Computed values

When monoclinic K3Ta2BS11 (space group No. 9) is calculated with r2SCAN+rVV10, the avg. Bader vol. (K) is 21.5 Å3, the avg. Bader vol. (Ta) is 12.0 Å3, the avg. Bader vol. (B) is 4.7 Å3 and the avg. Bader vol. (S) is 28.7 Å3.
We ran r²SCAN on tetragonal NiAlGe (space group No. 129) and found that its avg. Bader vol. (Ni) is 14.8 Å3, its avg. Bader vol. (Al) is 7.0 Å3 and its avg. Bader vol. (Ge) is 21.1 Å3.
When monoclinic La2Ir2Zn (space group No. 15) is calculated with r²SCAN, the avg. Bader vol. (La) is 21.7 Å3, the avg. Bader vol. (Ir) is 25.2 Å3 and the avg. Bader vol. (Zn) is 17.3 Å3.
We ran r²SCAN on monoclinic La2C2Bi (space group No. 15) and found that its avg. Bader vol. (La) is 23.3 Å3, its avg. Bader vol. (C) is 16.5 Å3 and its avg. Bader vol. (Bi) is 45.5 Å3.
We ran r2SCAN+rVV10 on monoclinic C7H6N4NiS2 (space group No. 14) and found that its avg. Bader vol. (Ni) is 9.5 Å3, its avg. Bader vol. (C) is 10.0 Å3, its avg. Bader vol. (N) is 14.8 Å3, its avg. Bader vol. (H) is 6.1 Å3 and its avg. Bader vol. (S) is 27.6 Å3.
We ran r²SCAN on tetragonal La2Rh4CuSn3 (space group No. 115) and found that its avg. Bader vol. (La) is 22.2 Å3, its avg. Bader vol. (Rh) is 22.0 Å3, its avg. Bader vol. (Cu) is 15.2 Å3 and its avg. Bader vol. (Sn) is 20.5 Å3.
We ran r²SCAN on monoclinic AcCuSeS (space group No. 14) and found that its avg. Bader vol. (Cu) is 14.5 Å3, its avg. Bader vol. (Ac) is 23.8 Å3, its avg. Bader vol. (Se) is 28.9 Å3 and its avg. Bader vol. (S) is 26.4 Å3.
We ran r²SCAN on tetragonal NiPd9Zn2 (space group No. 123) and found that its avg. Bader vol. (Ni) is 11.1 Å3, its avg. Bader vol. (Pd) is 15.4 Å3 and its avg. Bader vol. (Zn) is 11.2 Å3.
When SrMg2In9 (space group P4/mmm) is calculated with r²SCAN, the avg. Bader vol. (Sr) is 19.2 Å3, the avg. Bader vol. (Mg) is 8.3 Å3 and the avg. Bader vol. (In) is 30.1 Å3.
When tetragonal Ni2Pd (space group No. 139) is calculated with r²SCAN, the avg. Bader vol. (Ni) is 10.8 Å3 and the avg. Bader vol. (Pd) is 14.8 Å3.
When monoclinic Gd3AsS5Cl2 (space group No. 9) is calculated with r²SCAN, the avg. Bader vol. (Gd) is 16.5 Å3, the avg. Bader vol. (As) is 17.2 Å3, the avg. Bader vol. (S) is 25.7 Å3 and the avg. Bader vol. (Cl) is 27.4 Å3.
We ran r²SCAN on monoclinic Ba2Pt3O8 (space group No. 12) and found that its avg. Bader vol. (Ba) is 26.0 Å3, its avg. Bader vol. (Pt) is 13.5 Å3 and its avg. Bader vol. (O) is 13.4 Å3.
We ran r2SCAN+U on orthorhombic NiV2(NH3)2O6 (space group No. 62) and found that its avg. Bader vol. (Ni) is 9.0 Å3, its avg. Bader vol. (V) is 7.8 Å3, its avg. Bader vol. (O) is 17.3 Å3, its avg. Bader vol. (N) is 15.1 Å3 and its avg. Bader vol. (H) is 3.5 Å3.
When Sc2AuSi2 (space group C2/m) is calculated with r²SCAN, the avg. Bader vol. (Sc) is 11.7 Å3, the avg. Bader vol. (Au) is 24.3 Å3 and the avg. Bader vol. (Si) is 20.7 Å3.
When LaMgAg4In2 (space group R-3m) is calculated with r²SCAN, the avg. Bader vol. (La) is 23.9 Å3, the avg. Bader vol. (Mg) is 6.3 Å3, the avg. Bader vol. (Ag) is 24.3 Å3 and the avg. Bader vol. (In) is 23.0 Å3.
When La4OsBr4 (space group C2/c) is calculated with r2SCAN+rVV10, the avg. Bader vol. (La) is 24.8 Å3, the avg. Bader vol. (Os) is 32.0 Å3 and the avg. Bader vol. (Br) is 37.6 Å3.
We ran r2SCAN+rVV10 on C23H16 (space group P21) and found that its avg. Bader vol. (C) is 10.8 Å3 and its avg. Bader vol. (H) is 6.8 Å3.
We ran r2SCAN+rVV10 on monoclinic KTl2IrBr8 (space group No. 10) and found that its avg. Bader vol. (K) is 22.3 Å3, its avg. Bader vol. (Tl) is 26.9 Å3, its avg. Bader vol. (Ir) is 16.1 Å3 and its avg. Bader vol. (Br) is 35.2 Å3.
We ran r2SCAN+rVV10 on cubic NbPd3Se4 (space group No. 215) and found that its avg. Bader vol. (Pd) is 21.5 Å3, its avg. Bader vol. (Nb) is 13.9 Å3 and its avg. Bader vol. (Se) is 29.1 Å3.
We ran r2SCAN+rVV10 on beta-CdIn2Se4 (space group No. 82) and found that its avg. Bader vol. (Cd) is 21.9 Å3, its avg. Bader vol. (In) is 21.0 Å3 and its avg. Bader vol. (Se) is 34.0 Å3.
When orthorhombic Pd2AgAu3 (space group No. 70) is calculated with r²SCAN, the avg. Bader vol. (Pd) is 15.5 Å3, the avg. Bader vol. (Ag) is 14.8 Å3 and the avg. Bader vol. (Au) is 17.7 Å3.
When PrRuSn (space group Pnma) is calculated with r²SCAN, the avg. Bader vol. (Pr) is 21.4 Å3, the avg. Bader vol. (Ru) is 23.4 Å3 and the avg. Bader vol. (Sn) is 24.0 Å3.
When defect chalcopyrite ZnGa2S4 (space group I-4) is calculated with r²SCAN, the avg. Bader vol. (Zn) is 13.2 Å3, the avg. Bader vol. (Ga) is 12.4 Å3 and the avg. Bader vol. (S) is 27.1 Å3.
We ran r2SCAN+rVV10 on monoclinic RbNaPaS3 (space group No. 11) and found that its avg. Bader vol. (Rb) is 26.8 Å3, its avg. Bader vol. (Na) is 10.2 Å3, its avg. Bader vol. (Pa) is 20.8 Å3 and its avg. Bader vol. (S) is 34.4 Å3.